Simulation summary

Calculations on a neutral Mg-on-Pd antisite (6-fold site) in MgZrPd (space group P31m) (27-atom cell, from the pure elements) with r²SCAN+D3(BJ)+SOC (remark: doubtful: it includes the strain energy of another functional's geometry) yield a formation energy E_f of 2.33 eV.